ordered Ge$_{0.5}$Si$_{0.5}$O$_2$ in Ima2, at p = 6 GPa | DFT-PBE | calculated band gap: 4.14 eV
Ba$_2$Mn$_3$As$_2$O$_2$ in I$\bar{4}$m2, -2% uniaxial strain parallel to [110] | revPBE | calculated band gap: 0.00 eV
ordered Ti$_{0.5}$Hf$_{0.5}$O$_2$ in Cmmm | GW (G₀W₀@PBE) | calculated band gap: 3.78 eV [measured: Ti0.5Hf0.5O2 (orthorhombic, Pbcn): optical gap 3.42 eV (film, as deposited, indirect allowed transition, XPS Hf:Ti 0.48:0.52, optical absorption)]
GeSb$_2$S$_4$ in R3m, +4.5% uniaxial strain parallel to [11$\bar{2}$0] | DFT (LDA) | volume: 22.0 Å³ per atom